Computed values

According to PBEsol, the Ru-Rh-Pt-Al compound RuRhPt2Al4 (space group #99) has an E_f of -0.9 eV atom⁻¹.